CrFeAl2 [Fm-3m, no. 225] by DFT (r2SCAN) -> Cr–Al nearest-neighbor distance 2.56 Å, Fe–Al nearest-neighbor distance 2.56 Å
CsCaNpBr6 [P-31c] by r2SCAN+U -> Ca–Br nearest-neighbor distance 2.90 Å, Np–Br nearest-neighbor distance 2.92 Å, Cs–Br nearest-neighbor distance 3.65 Å
GdCmV2O8 [I-4m2, no. 119] by DFT (r2SCAN) -> V–O nearest-neighbor distance 1.71 Å, Gd–O nearest-neighbor distance 2.36 Å, Cm–O nearest-neighbor distance 2.37 Å
Sr6CuBi2 [P-62m, no. 189] by r2SCAN+rVV10 -> Sr–Cu nearest-neighbor distance 3.28 Å, Sr–Bi nearest-neighbor distance 3.43 Å
Zr2CuGe2 [C2/m, no. 12] by DFT (r2SCAN) -> Cu–Ge nearest-neighbor distance 2.37 Å, Zr–Ge nearest-neighbor distance 2.78 Å
InNb4Te8 [Imm2, no. 44] by r2SCAN+rVV10 -> Nb–Te nearest-neighbor distance 2.71 Å, In–Te nearest-neighbor distance 2.75 Å
C15H18F2O4 [P21, no. 4] by r2SCAN+rVV10 -> H–O nearest-neighbor distance 0.98 Å, C–H nearest-neighbor distance 1.08 Å, C–F nearest-neighbor distance 1.37 Å, C–C nearest-neighbor distance 1.39 Å, C–O nearest-neighbor distance 1.39 Å
FrCuMgSe2 [Cmme, no. 67] by r2SCAN+rVV10 -> Cu–Se nearest-neighbor distance 2.27 Å, Mg–Se nearest-neighbor distance 2.59 Å, Fr–Se nearest-neighbor distance 3.71 Å
CoRh2Te4 [C2/m, no. 12] by DFT (r2SCAN) -> Rh–Te nearest-neighbor distance 2.65 Å, Co–Te nearest-neighbor distance 2.71 Å
half-Heusler DyPdBi by DFT (r2SCAN) -> Dy–Pd nearest-neighbor distance 2.89 Å, Pd–Bi nearest-neighbor distance 2.89 Å
Pd8In2S [P4/mmm, no. 123] by DFT (r2SCAN) -> Pd–S nearest-neighbor distance 2.46 Å, Pd–In nearest-neighbor distance 2.81 Å
AlV4Te8 [F-43m, no. 216] by r2SCAN+rVV10 -> Al–Te nearest-neighbor distance 2.62 Å, V–Te nearest-neighbor distance 2.67 Å
Ca2Pt3Al4Si [P-4m2] by DFT (r2SCAN) -> Pt–Al nearest-neighbor distance 2.49 Å, Al–Si nearest-neighbor distance 2.53 Å, Ca–Al nearest-neighbor distance 3.18 Å
K7O2IBr2 [I4/mmm, no. 139] by r2SCAN+rVV10 -> K–O nearest-neighbor distance 2.52 Å, K–Br nearest-neighbor distance 3.29 Å, K–I nearest-neighbor distance 3.66 Å
BaCa7Mg5 [Imm2] by DFT (r2SCAN) -> Mg–Mg nearest-neighbor distance 3.31 Å, Ca–Mg nearest-neighbor distance 3.40 Å, Ba–Ca nearest-neighbor distance 4.01 Å
TiVRu [Cmcm] by DFT (r2SCAN) -> Ti–Ru nearest-neighbor distance 2.59 Å, V–Ru nearest-neighbor distance 2.63 Å